Calculated properties

| compound | case | theory | remark | result |
|---|---|---|---|---|
| hydroxylated α-cristobalite SiO2(101) (4.9 OH/nm², single silanols) | etch step (*O)2SiF2 + CF4(g) → (*O)SiF3 + *OCF3 (CF4 breaking the Si-O back bond; once the site has reacted with 1 HF), simulation cell of 1.63 nm² | transition-state theory on RPBE//r2SCAN+rVV10 | r2SCAN+rVV10 missed its lab check on barriers | log10 reaction rate (s⁻¹ per free site, from gas, 1 Torr, 25 °C) -62.5; log10 reaction rate (s⁻¹ per free site, from gas, 1 Torr, 250 °C) -35.1; log10 reaction rate (s⁻¹ per free site, from gas, 1 Torr, 600 °C) -20.3 |
| H-terminated Si(001)-(2×1) except at the reaction site | reaction SiH4(g) → SiH3* + H* (dissociative adsorption) at the two atoms of one dimer (bare Si and bare Si), A = 2.36 nm² per surface cell | transition-state theory on HSE06-D3(BJ)//r2SCAN+rVV10 with a CCSD(T) cluster correction | r2SCAN+rVV10 missed its lab check on barriers | base-10 logarithm of the per-site rate (s⁻¹, per free site) of barrier crossing from the gas at 1 Torr and 400 °C 1.7; base-10 logarithm of the per-site rate (s⁻¹, per free site) of barrier crossing from the gas at 1 Torr and 600 °C 2.0; base-10 logarithm of the per-site rate (s⁻¹, per free site) of barrier crossing from the gas at 1 Torr and 800 °C 2.3; base-10 logarithm of the per-site rate (s⁻¹, per free site) of barrier crossing from the gas at 1 Torr and 1000 °C 2.5; log10 k_ads→TS (k in s⁻¹) at 400 °C 9.6 |
| (100)-(2×1) Si0.5Ge0.5 with one H on each dimer atom | etch step (*Ge)(*Si)SiF2 + HF(g) → (*Si)SiF3 + *GeH (HF breaking the Si-Ge back bond; once the site has reacted with 1 HF), starting bonds around one Si of the site, in Å: r(Si–F) = 1.60 and 1.60, r(Si–Si) = 2.35, r(Si–Ge) = 2.38, lateral cell area 1.22 nm² | transition-state theory on RPBE//r2SCAN+rVV10 | r2SCAN+rVV10 missed its lab check on barriers; one random arrangement of the alloy | log10 of the rate per empty site in s⁻¹ for gas-phase reactant at 1 Torr crossing the barrier at 25 °C -21.3; log10 of the rate per empty site in s⁻¹ for gas-phase reactant at 1 Torr crossing the barrier at 250 °C -10.9; log10 of the rate per empty site in s⁻¹ for gas-phase reactant at 1 Torr crossing the barrier at 600 °C -5.3 |